Simulation summary

Pt₂GeSi (space group P2₁/c), (001)-oriented surface, 7.3-Å-thick slab by r2SCAN+rVV10 -> density of states within about 0.2 eV of the Fermi level 0.334 states/eV per atom
NbMoS4 (space group P-6m2), under +3% of biaxial strain in the (0001) plane by PBE+D3(BJ) (remark: doubtful) -> density of states within about 0.4 eV of the Fermi level 0.378 states/eV per atom
MoTe2, sheet by PBEsol -> electron affinity 3.9 eV
IrTe₂ (iridium ditelluride) (space group P3̄m1), substitutional I impurity at the Te site, 1 out of 18 by PBE+D3(BJ) -> substitution energy -0.1 eV